Simulation summary

According to HISS, the complex formed by O in an interstitial position and H in an interstitial position (O_i–H_i) in zinc-blende Si0.5Ge0.5 (alloy with ordered site occupancy, spin-only moment 0 μ_B at charge state +1, 1 μ_B at charge state 0, higher-energy metastable configuration at charge state 0) (remark: one charge is never the lowest (negative U); one charge would lose its carrier to a band; depends on the cell's size; this method missed its lab check) has a transition level ε(0/+) measured from the VBM of 1.36 eV and a transition level ε(0/+) measured down from the CBM of -0.01 eV.
According to HSE, Ag in an interstitial position (Ag_i) in ordered ZnSe0.25S0.75 in P-43m (ordered alloy) (remark: a lower state may be missing; less sure for a partly filled d or f shell; a charge may not be stable; the host's gap may be too narrow; this method missed its lab check) has a transition level ε(-/+) measured from the VBM of 2.99 eV and a transition level ε(-/+) measured down from the CBM of 0.04 eV.
At the DD-PBE0 on r²SCAN geometries level, an extra Rb atom in porous organosilicate dielectric (SiCOH) with 2 CH3 : 3 Si (ensemble mean over amorphous models, lowest-energy site in each) (remark: not checked against measurements; the glass is a bond-switching model; charge or spin leaves the guest in some cells) shows a transition level ε(0/+) measured from the VBM of 8.37 eV.
According to DD-RSH-CAM, a Be dopant on a Bi site (BeBi) in orthorhombic Ta2Bi2SrO9 in Cmc21 (remark: this method missed its lab check) has a transition level ε(2+/3+) measured from the VBM of 1.66 eV, a transition level ε(2+/3+) measured down from the CBM of 2.78 eV, a transition level ε(-/2+) measured from the VBM of 1.69 eV and a transition level ε(-/2+) measured down from the CBM of 2.75 eV.
According to dielectric-dependent range-separated hybrid r²SCAN, free-standing 1T-SnS2 monolayer with an B interstitial inside the layer (remark: depends on the cell's size; such values missed their lab check) has a transition level ε(0/+) measured from the VBM of 2.62 eV, a transition level ε(0/+) measured down from the CBM of 0.97 eV, a (+1/0) charge transition level relative to the vacuum level of -5.41 eV, a transition level ε(-/0) measured from the VBM of 3.15 eV, a transition level ε(-/0) measured down from the CBM of 0.44 eV and a (0/-1) charge transition level relative to the vacuum level of -4.88 eV.
According to r²SCAN with HSE06 band edges, Mn in an interstitial position (Mn_i) in ZrPbO3 in Pbam (remark: a lower state may be missing; less sure for a partly filled d or f shell; a charge may not be stable; an unsure finite-size correction; the host's gap is unsure) has a transition level ε(5-/4-) measured from the VBM of 3.78 eV and a transition level ε(5-/4-) measured down from the CBM of 0.08 eV.
At the DD-r²SCAN level, C on P's site next to P on In's site in zinc-blende InP in F-43m (in its lowest form at each charge) shows a transition level ε(-/0) measured from the VBM of 1.35 eV, a dε(0/-1)/dP, referenced to the VBM of 57 meV/GPa and a ∂(E_CBM − ε(0/-1))/∂P of 31 meV/GPa.
According to HISS, a Ge dopant on a Si site (GeSi) in sinoite (Si2N2O) (total spin moment of 1 μB in the -1 charge state and 0 μB in the -2 charge state) (remark: one charge is never the lowest (negative U); it has rearranged away from the named sites; the same atoms are lower as another defect; this method missed its lab check) has a transition level ε(2-/-) measured from the VBM of 5.56 eV and a transition level ε(2-/-) measured down from the CBM of 1.87 eV.
At the DD-r²SCAN level, the complex formed by a substitutional In impurity and a substitutional In impurity (InGe–InGe) in Ge (total spin moment of 0 μB in the 0 charge state and 1 μB in the -1 charge state) (remark: the pair isn't bound at some charges) shows a transition level ε(-/0) measured from the VBM of 0.22 eV and a transition level ε(-/0) measured down from the CBM of 0.48 eV.
According to r²SCAN, a native O interstitial (O_i) in ordered Hf0.5Zr0.5O2 in Pc (total magnetization (μB): 0 for q = +2, 1 for q = +1, metastable minimum for q = +2) (remark: one charge is never the lowest (negative U); one charge would lose its carrier to a band; the host itself traps this carrier about as well; this method missed its lab check) has a transition level ε(+/2+) measured from the VBM of -0.53 eV and a transition level ε(+/2+) measured down from the CBM of 4.99 eV.
According to r²SCAN+rVV10 with HSE06 band edges, a Be dopant on a Mo site (BeMo) in 3R-MoS2 (remark: a lower state may be missing) has a transition level ε(-/0) measured from the VBM of 0.41 eV, a transition level ε(-/0) measured down from the CBM of 1.02 eV, a transition level ε(2-/-) measured from the VBM of 0.93 eV and a transition level ε(2-/-) measured down from the CBM of 0.50 eV.
At the HSE level, the complex formed by a Li dopant on a Zn site and a Li dopant on a Zn site (LiZn–LiZn) in ZnGaInO4 in P2/m (ordered cations, spin moment of 1 μB in the -1 charge state and 0 μB in the -2 charge state) (remark: the pair isn't bound at some charges) shows a transition level ε(2-/-) measured from the VBM of 1.25 eV and a transition level ε(2-/-) measured down from the CBM of 1.77 eV.
At the DD-r²SCAN level, the complex formed by N in an interstitial position and a N dopant on a C site (N_i–N_C) in 4H-SiC (ground-state configuration in each charge state) (remark: the pair may not be bound; not checked against measurements) shows a transition level ε(+/2+) measured from the VBM of 0.41 eV, a dε(+2/+1)/dP, referenced to the VBM of 4 meV/GPa and a ∂(E_CBM − ε(+2/+1))/∂P of -1 meV/GPa.
Experimentally, GaAs (F-43m) has a defect level above the valence band of 0.59 eV (for Fe, deep acceptor (hole trap HL3), thermal emission energy) and a defect level below the conduction band of 0.85 eV (for Fe, 218 K, acceptor, substitutional, DLOS). According to r²SCAN, Fe on Ga's site in zinc-blende GaAs in F-43m (net spin 5 μB at charge 0 and 4 μB at charge -1) (remark: this method missed its lab check) has a transition level ε(-/0) measured from the VBM of 0.48 eV and a transition level ε(-/0) measured down from the CBM of 0.47 eV.
At the DD-r²SCAN level, a Pb dopant on a Zn site (PbZn) in ZnSe (total spin moment of 1 μB in the +1 charge state and 0 μB in the 0 charge state) shows a transition level ε(0/+) measured from the VBM of 1.05 eV and a transition level ε(0/+) measured down from the CBM of 1.76 eV.
According to HISS, C on O's site next to a vacancy of O in β-Ga2O3 in C2/m (on the O site with 4 Ga neighbours at a mean 2.01 Å and the O site with 3 Ga neighbours at a mean 1.87 Å, net spin 1 μB at charge +3 and 0 μB at charge +2) (remark: one charge is never the lowest (negative U); the pair isn't bound at some charges; this method missed its lab check) has a transition level ε(2+/3+) measured from the VBM of 1.78 eV and a transition level ε(2+/3+) measured down from the CBM of 3.61 eV.